According to HSE06, orthorhombic diiridium trisulfide(010) surface (Pbcn) (t$_{film}$ = 9.0 Å) has a VBM depth below vacuum of 5.79 eV.
According to optPBE-vdW, a sheet of MoReS4 (Pm) (2 layers) has a VBM depth below vacuum of 4.86 eV.
According to HSE06, rhombohedral Sn$_{2}$Ge$_{3}$Se$_{2}$Te$_{3}$(11-20) surface (R3m) (t$_{film}$ = 6.3 Å) has a VBM depth below vacuum of 5.09 eV.
At the HLE16 level, half-Heusler ScNiBi(110) surface (t$_{film}$ = 10.9 Å) shows a VBM depth below vacuum of 4.16 eV.
At the HISS level, hexagonal InAl$_{2}$P$_{2}$As(10-10) surface (P6$_{3}$mc) (t$_{film}$ = 3.5 Å) shows a VBM depth below vacuum of 5.75 eV.
According to MVS, α-osmium tetraphosphide(010) surface (P2$_{1}$/c) (t$_{film}$ = 9.3 Å) has a VBM depth below vacuum of 5.87 eV.
According to HSE06, tetragonal Cs$_{2}$SnCl$_{4}$Br$_{2}$(100) surface (I4/mmm) (t$_{film}$ = 15.0 Å) has a VBM depth below vacuum of 7.75 eV.
According to PBEsol+D3(BJ), a sheet of rhombohedral strontium dithionate (R3) (1L) has a VBM depth below vacuum of 8.03 eV.
According to TASK, the (11-20) surface of MgZn2P2 (P-3m1) (5.9 Å film) has a VBM depth below vacuum of 4.98 eV.
According to HSE06, orthorhombic Bi$_{2}$SSe$_{2}$(010) surface (Pnma) (t$_{film}$ = 8.1 Å) has a VBM depth below vacuum of 6.02 eV.
According to mTASK, orthorhombic YAlN$_{2}$(010) surface (Pna2$_{1}$) (t$_{film}$ = 3.5 Å) has a VBM depth below vacuum of 3.14 eV.
At the HSE12s level, a sheet of LiH$_{2}$N shows a VBM depth below vacuum of 5.43 eV.
According to PBEsol, monoclinic CdSnAsSb(010) surface (Cc) (t$_{film}$ = 13.4 Å) has a VBM depth below vacuum of 4.75 eV.
According to HSE06, cubic cesium hexabromohafnate(111) surface (t$_{film}$ = 12.4 Å) has a VBM depth below vacuum of 7.07 eV.
According to r2SCAN+D3(BJ)-ATM, rhombohedral MgCu$_{2}$Se$_{2}$(11-20) surface (R-3m) (t$_{film}$ = 3.9 Å) has a VBM depth below vacuum of 5.16 eV.
At the PBEsol level, hexagonal cadmium monoxide(10-10) surface (P6$_{3}$/m) (t$_{film}$ = 19.7 Å) shows a VBM depth below vacuum of 5.14 eV.
According to PBEsol, monoclinic YSc$_{4}$N$_{5}$(100) surface (C2/m) (t$_{film}$ = 18.6 Å) has a VBM depth below vacuum of 3.84 eV.
At the PBEsol level, monoclinic BaCuBiSe$_{3}$(010) surface (P2$_{1}$/m) (t$_{film}$ = 10.4 Å) shows a VBM depth below vacuum of 4.23 eV.
At the HSE06 level, tetragonal PbSn$_{2}$SSe$_{2}$(110) surface (I4/mmm) (t$_{film}$ = 8.9 Å) shows a VBM depth below vacuum of 4.17 eV.
According to r2SCAN, monoclinic CaV$_{3}$O$_{8}$(110) surface (C2/m) (t$_{film}$ = 14.0 Å) has a VBM depth below vacuum of 5.30 eV.
According to r2SCAN, a (100) film of Ca2CuFeO3S (about 8 Å thick, with Al for the outermost Fe) (remark: doubtful) has a VBM depth below vacuum of 3.75 eV.
At the r2SCAN level, the (100) surface of LaO2 (Immm) (11.1 Å film) shows a VBM depth below vacuum of 3.70 eV.
At the HISS+SOC level, monoclinic MgCdZn$_{3}$Te$_{5}$(010) surface (Cm) (t$_{film}$ = 8.8 Å) shows a VBM depth below vacuum of 5.95 eV.
At the r2SCAN level, tetragonal CdZn$_{2}$O$_{3}$(100) surface (I-4m2) (t$_{film}$ = 9.9 Å) shows a VBM depth below vacuum of 5.80 eV.